First-principles data

We ran r2SCAN on the trigonal GaAl$_2$As$_3$(11$\bar{2}$0) surface (P3m1, no. 156) (thickness t = 4.0 Å) and found that its EA is 3.6 eV.
When the (10-10) surface of SnC (P63mc) (9.2 Å film, hydrogen-capped) is calculated with HSEsol, the EA is 2.3 eV.
When the orthorhombic LiSi$_2$N$_3$(110) surface (Cmc2$_1$, no. 36) (thickness t = 4.6 Å) is calculated with PBE, the EA is 2.0 eV.
We ran r2SCAN+rVV10 on the trigonal Pb$_2$SnSeTe$_2$(10$\bar{1}$0) surface (P$\bar{3}$m1, no. 164) (thickness t = 7.8 Å) and found that its EA is 4.1 eV.